Simulation summary

## Rb2HOBr (P21/m), (100) surface, 13.1 Å film
mTASK results
ionization potential: 4.0 eV

## Ta2Se3 (P21/m), (010) surface, 10.1 Å film
HSE12 results
ionization potential: 4.9 eV

## ZrTi₂SiO₈(010) slab (Cmmm), slab thickness = 9.7 Å
HSE06 hybrid DFT results
ionization potential: 7.8 eV

## Sn₂GeSe₃(11-20) slab (P3m1), slab thickness = 4.1 Å
r2SCAN meta-GGA results
ionization potential: 5.0 eV

## CsCaMnCl6 (C2), (100) surface, 6.9 Å film
r2SCAN meta-GGA results
ionization potential: 7.4 eV

## HCoOCl(11-20) slab (P6₃mc), slab thickness = 6.6 Å
r2SCAN meta-GGA results
ionization potential: 6.3 eV

## Be₂SnSiP₄(100) slab (I-4), slab thickness = 5.2 Å
HSE06 hybrid DFT results
ionization potential: 5.2 eV

## B₅PAs₃Sb(11-20) slab (R3m), slab thickness = 3.4 Å
HSE06 hybrid DFT results
ionization potential: 5.9 eV

## BaAl₂S₄(100) slab (I422), slab thickness = 7.7 Å
HSE06 hybrid DFT results
ionization potential: 7.0 eV

## InSb₂Se(010) slab (P-1), slab thickness = 13.9 Å
HSE06 hybrid DFT results
ionization potential: 5.1 eV

## Na2HfI6 (R-3), sheet, 3 layers
HSE06+D3 results
ionization potential: 7.1 eV

## MgCd₂S₃, slab cut parallel to the (10-10) plane, film thickness ~10 Å, {211}-oriented with respect to the parent cubic axes
GGA-PBEsol results
ionization potential: 5.1 eV

## CaOCl (C2/m), sheet, 1 layer
HISS results
ionization potential: 9.2 eV

## Ga₄AlSb₅(100) slab (I-4), slab thickness = 19.4 Å
r2SCAN meta-GGA results
ionization potential: 4.9 eV

## PtS₂(001) slab (Fd-3m), slab thickness = 10.0 Å
HLE17 results
ionization potential: 7.1 eV

## Ag2CdP2S6, neutral P-on-Ag antisite in a sheet, 33-atom cell
r2SCAN meta-GGA results
remark: doubtful
ionization potential: 5.4 eV

## In₅Ga₃Te₂Se₆ (Cm), isolated sheet, thickness 1 layer
DFT-LDA results
ionization potential: 5.9 eV

## chalcopyrite CuGaSe₂(110) slab (I-42d), slab thickness = 5.9 Å
HSEsol results
ionization potential: 6.1 eV

## BaAu₂SnS₄(010) slab (I222), slab thickness = 7.7 Å
r2SCAN+SOC results
ionization potential: 6.3 eV

## Cu₂MnSiS₄(100) slab (I-42m), slab thickness = 10.6 Å
GGA-PBEsol results
ionization potential: 6.1 eV

## AgOF, slab cut parallel to the (010) plane, around 10 Å in thickness, indices relative to the ordered structure's axes, outermost Ag exchanged for Au
r2SCAN meta-GGA results
ionization potential: 6.2 eV

## Sr₂ZnPAs(100) slab (P2₁/m), slab thickness = 21.1 Å
GGA-PBEsol results
ionization potential: 3.1 eV

## SrCaI₄ (P2/m), isolated sheet, 2 monolayers
vdW-DF3-opt2 results
ionization potential: 6.9 eV

## Ba2CdAsBi (Cmc21), (110) surface, 13.7 Å film
GGA-PBEsol results
ionization potential: 2.7 eV